Calculated properties

## BN (P-6m2), -3% uniaxial deformation along [1-100]
r2SCAN+rVV10 results
lowest Γ-point phonon frequency excluding acoustic modes (imaginary reported as negative): 47.04 1/cm

## Mg4ZnO5 (I4/m)
DFT (r2SCAN) results
lowest Γ-point phonon frequency excluding acoustic modes (imaginary reported as negative): 199.0 1/cm
relative permittivity εr (electronic contribution, averaged over directions): 3.304
long-wavelength index of refraction (isotropic average): 1.818
linear birefringence (e-ray index minus o-ray index): 0.016

## intermetallic ScPt2In (Cmcm)
SevenNet-0 (machine-learned potential) results
lowest Γ-point phonon frequency excluding acoustic modes (imaginary reported as negative): 55.68 1/cm

## InSbS3 (Cmc2_1)
PET-OMat-S+D3(BJ) (machine-learned potential) results
lowest Γ-point phonon frequency excluding acoustic modes (imaginary reported as negative): 34.86 1/cm

## intermetallic Ta3Nb5Pt2 (Amm2), applied [010]–[100] shear of +3.6%
DFT (PBEsol) results
lowest Γ-point phonon frequency excluding acoustic modes (imaginary reported as negative): 46.87 1/cm

## Cd5Se3Te2 (Imm2), (010) in-plane biaxial strain of -0.8%
DFT (PBEsol) results
lowest Γ-point phonon frequency excluding acoustic modes (imaginary reported as negative): 29.79 1/cm

## MoCo (P4/mmm)
HSE12s results
lowest Γ-point phonon frequency excluding acoustic modes (imaginary reported as negative): 170.9 1/cm

## intermetallic TaRhCo (P6_3/mmc), (0001) in-plane biaxial strain of +3%
DFT (PBEsol) results
lowest Γ-point phonon frequency excluding acoustic modes (imaginary reported as negative): 74.56 1/cm

## intermetallic NbCu3 (P4/nmm)
PET-OMat-S (machine-learned potential) results
lowest Γ-point phonon frequency excluding acoustic modes (imaginary reported as negative): 62.95 1/cm

## intermetallic RuPt2Al4 (R-3m)
DFT (r2SCAN) results
lowest Γ-point phonon frequency excluding acoustic modes (imaginary reported as negative): 96.07 1/cm

## Ga2TeS4 (C2/m)
PET-MAD-S 1.6+D3(BJ) (machine-learned potential) results
lowest Γ-point phonon frequency excluding acoustic modes (imaginary reported as negative): 49.58 1/cm

## InGa3NAs3 (Pm)
DFT (r2SCAN) results
lowest Γ-point phonon frequency excluding acoustic modes (imaginary reported as negative): 58.55 1/cm

## indium nitride In2N (I4_1/amd), in the Sc2N lattice
DFT (PBEsol) results
lowest Γ-point phonon frequency excluding acoustic modes (imaginary reported as negative): -196.8 1/cm

## AgCu8 (I4/mmm), +0.8% biaxial strain in the (001) plane
DFT (r2SCAN) results
lowest Γ-point phonon frequency excluding acoustic modes (imaginary reported as negative): 63.07 1/cm

## calcium zinc oxide Ca4ZnO5 (I4), applied [001]–[110] shear of +5.4%
rigid-ion Morse (force field) results
lowest Γ-point phonon frequency excluding acoustic modes (imaginary reported as negative): 106.0 1/cm

## intermetallic MgCu4Tl (F-43m)
PET-OMat-S (machine-learned potential) results
lowest Γ-point phonon frequency excluding acoustic modes (imaginary reported as negative): 68.47 1/cm